GeLiRuTa (F-43m) by PET-MAD-S 1.6+D3(BJ) (machine-learned potential) -> bulk modulus B_0 190 GPa
Ba4ISbTe2 (I4/mmm) by TPSS -> computed smallest direct gap 0.776 eV
PtRu (P4/mmm), +2.25% shear strain between [100] and [001] by DFT-PBEsol -> density of states within about 0.2 eV of the Fermi energy 1.367 states/eV per atom, average Fermi velocity 4.928 10⁵ m/s, strain-induced change in total energy 4.894 meV/atom, shear stress τ 4.939 GPa
MoNb2N3 (Cm) by DFT-PBEsol -> bulk resistivity at room temperature 27.1 micro-ohm cm
Cs2Ba2AsSb (P4mm) by DFT-r2SCAN -> mean atomic volume 49.5 Å3/atom
Al3As5Ga2 (R3m) by TPSS (remark: doubtful: it includes the strain energy of another functional's geometry) -> formation energy from the elements -0.43 eV per atom
As2Ge2S2Te3 (R3m) by rVV10 -> wavenumber of the lowest-lying optical phonon at the Brillouin zone centre (negative if imaginary) -81.46 cm⁻¹
RhTaTiW (F-43m) by DFT-HSE06 -> computed band-gap energy 0.00 eV
Ir3Sc (Pm-3m), on the lattice of TiIr3 by HSEsol -> wavenumber of the lowest-lying optical phonon at the Brillouin zone centre (negative if imaginary) 153.2 cm⁻¹
CTaTi (Cm) by DFT-HSE06 -> computed band-gap energy 0.00 eV
ilmenite-type cadmium metastannate by PET-MAD-S 1.6 (machine-learned potential) -> mean atomic volume 13.0 Å3/atom
CNbTa (Fmmm) by DFT-r2SCAN -> density of states within about 0.2 eV of the Fermi energy 0.447 states/eV per atom
Al4CdP4Te (R3m) by DFT-r2SCAN -> mean atomic volume 22.8 Å3/atom
BaPtZn2 (R-3m) by DFT-r2SCAN -> mean atomic volume 23.8 Å3/atom
NbPSi (P4/nmm) by OFR2 -> mean atomic volume 15.0 Å3/atom
CuIrZr (Cmcm), at 5 GPa by DFT-r2SCAN -> lattice constant a 4.156 Å, b-axis lattice constant 9.100 Å, cell parameter along the c axis 5.061 Å, mass per unit volume 12.04 g cm⁻³, avg. NN distance r_NN 2.608 Å, d_min(Zr–first shell) 2.701 Å
Al2S3Y (P-3m1) by DFT-PBEsol -> density of states within about 0.2 eV of the Fermi energy 0.364 states/eV per atom, isotropic shear modulus μ (Hill approximation) 58.08 GPa, E_Hill 141.4 GPa, elastic stiffness constant C11 154.1 GPa, elastic stiffness constant C12 34.77 GPa, elastic stiffness constant C13 56.94 GPa
B2 CoFe (Pm-3m), -2% biaxial strain in the (111) plane by LAK -> total magnetic moment per atom 2.40 μB per atom [experiment: unstrained CoFe (ordered CsCl type, Pm-3m): saturation moment per atom = 2.5 μB (298 K, atomically ordered, approximate value)]
N5Nb4 (I4/m), +0.75% uniaxial strain along [100] by DFT-PBEsol -> density of states within about 0.2 eV of the Fermi energy 0.213 states/eV per atom, strain-induced change in total energy 0.992 meV/atom, stress along the uniaxial loading direction (positive for tension) 3.713 GPa
CMn3Zn (Pm-3m), +2.4% biaxial strain in the (110) plane by DFT-HSE06 -> computed band-gap energy 0.00 eV
As3Ga3In2P2 (R3m) by DFT-PBEsol -> isotropic shear modulus μ (Hill approximation) 36.67 GPa, E_Hill 93.01 GPa, elastic stiffness constant C11 120.3 GPa, elastic stiffness constant C12 41.50 GPa, elastic stiffness constant C13 35.46 GPa, elastic stiffness constant C33 136.2 GPa
SbInS3 (R3c) by WC -> formation energy from the elements -0.44 eV per atom
Ge2HfV2Zr (I4mm) by DFT-PBEsol -> formation energy from the elements -0.70 eV per atom
Co2PtNiAl2 (P4mm) by PET-OMat-S (machine-learned potential) -> wavenumber of the lowest-lying optical phonon at the Brillouin zone centre (negative if imaginary) 105.8 cm⁻¹
GaInSb2 (Cm) by DFT-PBEsol -> isotropic shear modulus μ (Hill approximation) 24.44 GPa, E_Hill 62.35 GPa, highest Gamma-point phonon wavenumber of the calculated cell 212.7 cm⁻¹, polycrystalline Poisson's ratio ν (Hill average) 0.275, empirically estimated Vickers hardness 3.691 GPa, polycrystalline longitudinal sound velocity 3.736 km s⁻¹
Ti2Au (I4/mmm) by DFT-PBEsol -> bulk modulus B_0 150 GPa
Al5Ni4Ru (P4/mmm) by SOGGA -> density of states within about 0.2 eV of the Fermi energy 0.455 states/eV per atom
BiO8SbY2 (Cmmm) by DFT-PBEsol -> formation energy from the elements -2.25 eV per atom
VSn (R-3m), on the lattice of SiSn by LDA+SOC -> total magnetic moment per atom 0.66 μB per atom
Ba3Ga4Si4Sr (P-6m2), -1.5% uniaxial strain along [0001] by PET-MAD-S 1.6 (machine-learned potential) -> mean atomic volume 25.5 Å3/atom
Co4PdSc5 (P4/mmm) by DFT-PBEsol -> formation energy from the elements -0.47 eV per atom
Cl6NaRbTe (P312), -3.6% uniaxial strain along [1-100] by DD-RSH-CAM -> computed smallest direct gap 5.508 eV